r²SCAN gives Cu3RhTi8 (No. 123) a reflectance (450 nm) of 56 %, a reflectance (550 nm) of 62 %, a reflectance (633 nm) of 61 % and a reflectance (650 nm) of 61 %.

r²SCAN gives CaPd6Au6 (Immm) a reflectance (450 nm) of 50 %, a reflectance (550 nm) of 54 %, a reflectance (633 nm) of 57 % and a reflectance (650 nm) of 58 %.

r²SCAN predicts that RhAgSe4 (No. 10) has a reflectance (450 nm) of 45 %, a reflectance (550 nm) of 48 %, a reflectance (633 nm) of 51 % and a reflectance (650 nm) of 52 %.

r²SCAN predicts that ZrAu2Al2 (P4/nmm) has a reflectance (450 nm) of 46 %, a reflectance (550 nm) of 48 %, a reflectance (633 nm) of 47 % and a reflectance (650 nm) of 48 %.

r²SCAN predicts that IrCa2Sr (No. 63) has a reflectance (450 nm) of 46 %, a reflectance (550 nm) of 50 %, a reflectance (633 nm) of 52 % and a reflectance (650 nm) of 52 %.

r²SCAN gives Au2AsP2 (C2/m) a reflectance (450 nm) of 46 %, a reflectance (550 nm) of 47 %, a reflectance (633 nm) of 46 % and a reflectance (650 nm) of 47 %.

r²SCAN predicts that Nb2TiGe2 (No. 127) has a reflectance (450 nm) of 48 %, a reflectance (550 nm) of 49 %, a reflectance (633 nm) of 54 % and a reflectance (650 nm) of 55 %.

r²SCAN predicts that Sn6Nb6Hf (No. 191) has a reflectance (450 nm) of 47 %, a reflectance (550 nm) of 50 %, a reflectance (633 nm) of 54 % and a reflectance (650 nm) of 54 %.

r²SCAN predicts that PtRh2CoLa6 (No. 146) has a reflectance (450 nm) of 50 %, a reflectance (550 nm) of 51 %, a reflectance (633 nm) of 52 % and a reflectance (650 nm) of 53 %.

r²SCAN predicts that AlNiMnTi (No. 216) has a reflectance (450 nm) of 51 %, a reflectance (550 nm) of 47 %, a reflectance (633 nm) of 60 % and a reflectance (650 nm) of 62 %.

r²SCAN gives Mg2Rh3Ge2 (R3m) a reflectance (450 nm) of 45 %, a reflectance (550 nm) of 55 %, a reflectance (633 nm) of 59 % and a reflectance (650 nm) of 58 %.

r2SCAN+rVV10 predicts that La4As2SeS (No. 74) has a reflectance (450 nm) of 28 %, a reflectance (550 nm) of 26 %, a reflectance (633 nm) of 17 % and a reflectance (650 nm) of 15 %.

r²SCAN gives CoSc2Si3 (No. 8) a reflectance (450 nm) of 49 %, a reflectance (550 nm) of 53 %, a reflectance (633 nm) of 56 % and a reflectance (650 nm) of 56 %.

r²SCAN gives Sn4AlZn3Sr2 (No. 115) a reflectance (450 nm) of 59 %, a reflectance (550 nm) of 56 %, a reflectance (633 nm) of 55 % and a reflectance (650 nm) of 55 %.

r²SCAN predicts that Pd5Ni2La5 (No. 12) has a reflectance (450 nm) of 47 %, a reflectance (550 nm) of 50 %, a reflectance (633 nm) of 54 % and a reflectance (650 nm) of 54 %.

r²SCAN predicts that Bi2Zr6P (No. 189) has a reflectance (450 nm) of 39 %, a reflectance (550 nm) of 54 %, a reflectance (633 nm) of 58 % and a reflectance (650 nm) of 58 %.

r²SCAN predicts that Au5Pd5Ba2 (No. 47) has a reflectance (450 nm) of 53 %, a reflectance (550 nm) of 52 %, a reflectance (633 nm) of 54 % and a reflectance (650 nm) of 54 %.

r²SCAN gives Pd2CuIn (P4/mmm) a reflectance (450 nm) of 56 %, a reflectance (550 nm) of 61 %, a reflectance (633 nm) of 63 % and a reflectance (650 nm) of 63 %.

r²SCAN predicts that Ag7Sb (No. 225) has a reflectance (450 nm) of 69 %, a reflectance (550 nm) of 77 %, a reflectance (633 nm) of 82 % and a reflectance (650 nm) of 82 %.

r²SCAN predicts that InPt6As (No. 123) has a reflectance (450 nm) of 61 %, a reflectance (550 nm) of 59 %, a reflectance (633 nm) of 60 % and a reflectance (650 nm) of 61 %.

r²SCAN predicts that SnCuSc (No. 186) has a reflectance (450 nm) of 46 %, a reflectance (550 nm) of 53 %, a reflectance (633 nm) of 60 % and a reflectance (650 nm) of 59 %.

r²SCAN predicts that BiSc6P4 (No. 63) has a reflectance (450 nm) of 42 %, a reflectance (550 nm) of 43 %, a reflectance (633 nm) of 42 % and a reflectance (650 nm) of 41 %.

r²SCAN predicts that SrPdSn (Pnma) has a reflectance (450 nm) of 47 %, a reflectance (550 nm) of 44 %, a reflectance (633 nm) of 49 % and a reflectance (650 nm) of 51 %.

r²SCAN predicts that GaMnCrV (No. 216) has a reflectance (450 nm) of 56 %, a reflectance (550 nm) of 50 %, a reflectance (633 nm) of 49 % and a reflectance (650 nm) of 50 %.